Simulation summary

SiO2 on Si0.75Ge0.25(001) strained to Si, Si dangling bond (backed by two Si and one Ge, a centre of the Pb family) near the interface, 0.9 Å into the Si0.75Ge0.25 from interface 1, total charge 0, reaction: Si-H → bare Si + H in a nearby bond by RPBE + transition-state theory with a kT/h prefactor (remark: one path at one site in one model; more than one step, with one saddle converged; the products have a lower arrangement; the same calculation in HSE06 missed its lab check) => log10 of the zero-point-corrected reverse rate per second (at 125 °C) 7.7, log10 of the zero-point-corrected reverse rate per second (at 400 °C) 10.1
trivalent silicon defect (neighbors: 2 Ge + 1 O) near the interface of Si-lattice-matched strained Si₀.₇₅Ge₀.₂₅(001) with a HfO₂-on-SiO₂ dielectric, 0.4 Å into the Si0.75Ge0.25 from interface 4, the lower (001) face of Si0.75Ge0.25 against SiO2, total charge +1, reaction: Si-H + H on an anion → bare Si + H2 by HISS + transition-state theory with a kT/h prefactor (remark: one path at one site in one model; the same calculation in HSE06 missed its lab check) => log10 of the zero-point-corrected reverse rate per second (at 125 °C) 4.8, log10 of the zero-point-corrected reverse rate per second (at 400 °C) 8.4